As_Ru in Ru(0001) (site depth 2.1 Å) by rev-vdW-DF2 → height h of As above the top atoms of the bare surface -2.07 angstrom, As displacement from the ideal lattice site 0.02 angstrom, minimum As–Ru interatomic distance 2.59 angstrom, net charge on arsenic (Bader partitioning) 0.04 e, largest host-lattice atomic displacement u_max 0.06 angstrom
As_Mo substitutional defect in the outermost plane of the stepped Mo(321) facet by rev-vdW-DF2 → height h of As above the top atoms of the bare surface 0.17 angstrom, As displacement from the ideal lattice site 0.21 angstrom, minimum As–Mo interatomic distance 2.67 angstrom, net charge on arsenic (Bader partitioning) -0.71 e, largest host-lattice atomic displacement u_max 0.10 angstrom
As in place of one Ti atom 1.8 Å below the Si-terminated C54-TiSi2(111) surface, axes a < b < c, As relaxes off the site by rev-vdW-DF2 (remark: the clean surface is partly reconstructed; metastable, as the impurity lies lower away from the site) → height h of As above the top atoms of the bare surface 0.46 angstrom, As displacement from the ideal lattice site 2.31 angstrom, minimum As–Si interatomic distance 2.38 angstrom, net charge on arsenic (Bader partitioning) -0.44 e, largest host-lattice atomic displacement u_max 0.75 angstrom
As_Si in PtSi(011) (Si termination, depth 5.1 Å), axes b < a < c by rev-vdW-DF2 → height h of As above the top atoms of the bare surface -5.05 angstrom, As displacement from the ideal lattice site 0.04 angstrom, minimum As–Pt interatomic distance 2.54 angstrom, minimum As–Si interatomic distance 2.97 angstrom, net charge on arsenic (Bader partitioning) 0.29 e, largest host-lattice atomic displacement u_max 0.13 angstrom